Simulation summary

The etch step (*O)3Si(OCH3) + HF(g) → (*O)2SiF(OCH3) + *OH (HF breaking the Si-O back bond) on SiO$_{2}$(101) surface in the α-cristobalite phase with a silanol number of 4.9 OH/nm² (single silanols) (1.63 nm² cell) was studied in r2SCAN+rVV10, where its calculated electronic gap of the starting thin slab model, counting surface states equals 6.26 eV, its calculated HOMO–LUMO gap of the thin slab at the transition state, including surface states equals 6.01 eV and its calculated electronic gap of the thin slab model with surface-bound products, counting surface states equals 6.58 eV.

The etch step (*Si)2(*SiH)CH + F2(g) → (*Si)2CHF + *SiHF (F2 breaking the C-Si dimer bond; C in place of the reacting Si atom) on (100) silicon with a 2×1 dimer reconstruction and every dimer atom singly H-terminated (1.18 nm² cell) was studied in HSE06-D3(BJ)//r2SCAN+rVV10 (remark: its k-points omit Γ, so the gap may be too wide; the product probably lies well above its usual form), where its calculated post-step slab gap (thin slab, incl. surface states, free of gaseous products) equals 2.15 eV, its vacuum-aligned highest occupied level of the product slab, free of gaseous products equals -5.63 eV and its slab LUMO energy vs. vacuum after reaction, with any gas-phase product removed equals -3.49 eV.